crystal, symmetry, system, functional, remark, result, experimental value
HfMoN2, P-3m1, -, PW91, doubtful: it includes the strain energy of another functional's geometry, formation energy -0.8 eV per atom, -
tetragonal Co3Pt2Ni3, #115, -, EAM (force field), without LO-TO splitting, highest zone-center phonon 283 cm⁻¹, -
trigonal MoHfP2, #164, +3.6% uniaxial deformation along [11-20], PBE, -, "density of states within about 0.2 eV of the Fermi level 0.447 states/eV per atom; energy relative to the unstrained cell 10.99 meV/atom; uniaxial stress, positive in tension 6.008 GPa", -
Be2ZnCd3SSe5, P3m1, -, HSE06, -, calculated band gap 1.7 eV, -
Lu2ScAlO6, I4/m, at 4 GPa, PBE, -, calculated smallest direct gap 3.640 eV, -
trigonal BeMg3O4, #156, -, PBEsol, -, density 2.832 g/cm³; mean distance to the nearest neighbour 1.840 Å; lattice constant a 3.161 Å; lattice constant c 9.891 Å; mean distance from the Mg site to its 4 nearest neighbours 1.945 Å, -
tetragonal CrZrCN, #123, -, MACE-MPA-0 (machine-learned potential), -, bulk modulus 222 GPa, -
orthorhombic TiGeO4, #65, +1.6% isotropic strain within the (001) plane, B3LYP, -, calculated band gap 3.1 eV, -
rhombohedral Hf3V2N5, #166, +2% isotropic strain within the (0001) plane, PBEsol, -, volume 10 Å³ per atom, -
cubic zirconium monogermanide (ZrGe), #225, -, PBE, -, formation energy -0.8 eV per atom, -
cubic ruthenium (Ru), #225, -, r2SCAN, -, density of states within about 0.2 eV of the Fermi level 1.037 states/eV per atom; mean Fermi velocity 7.102 10⁵ m/s; shear modulus (Hill average) 199.5 GPa; Young's modulus (Hill average) 498.8 GPa; elastic constant C11 507.6 GPa; elastic constant C12 245.4 GPa, "Ru (P63/mmc): shear modulus = 172 GPa, Young's modulus = 431.49 GPa (polycrystal, 298 K)"
cubic manganese (Mn), #225, at 6 gigapascals, PBE, doubtful, lattice constant a 3.485 Å; density 8.623 g/cm³; mean distance to the nearest neighbour 2.464 Å; shortest distance from Mn to its first shell of neighbours 2.464 Å; longest distance from Mn to its first shell of neighbours 2.464 Å; change in volume -1.996 %, Mn (cubic) at ambient pressure: density = 7.47 g/cm³ (293 K)